First-principles data

## Mg2ZnO3 [P-3m1], -2.4% uniaxial strain along [0001]
SevenNet-l3i5+D3(BJ) (machine-learned potential) results
energy relative to the unstrained cell: 4.215 meV/atom
uniaxial stress, positive in tension: -5.869 GPa